BEEF-vdW run on ZrTi4Ir [C2/m], +2.25% biaxial strain in the (001) plane, other dimensions held finished: density of states within about 0.2 eV of the Fermi energy = 1.229 states/eV per atom, E_strained − E_unstrained = 14.10 meV atom⁻¹, direction-averaged in-plane stress σip (positive for tension) = 6.104 GPa
DFT-r2SCAN run on CoNiPt2 [No. 187], in the unit cell of CoNiCu2 finished: density of states within about 0.2 eV of the Fermi energy = 0.911 states/eV per atom, spin polarisation in the vicinity of the Fermi level = -68.29 %, maximum local spin moment = 1.913 μ_B